- bare Cu(111) versus 4H-SiC(0001), with one H on each top Si atom, initial uptake of (cyclopentadienyl)tris(dimethylamido)hafnium with no inhibitor, partial pressure of the precursor: 10 Pa: transition-state theory on rev-vdW-DF2//r2SCAN+rVV10 (no better than guessing on published processes) (remark: this method missed its lab check on sticking probabilities; first steps on ideal surfaces, not a film's selectivity; this approach missed its lab check on selectivity; uptake on Cu(111) may be too high; uptake on H-terminated SiC is rough) decadic logarithm of the precursor uptake rate on Cu(111) divided by that on H-terminated SiC at 150 °C 22.2, decadic logarithm of the precursor uptake rate on Cu(111) divided by that on H-terminated SiC at 250 °C 18.3, decadic logarithm of the precursor uptake rate on Cu(111) divided by that on H-terminated SiC at 350 °C 15.6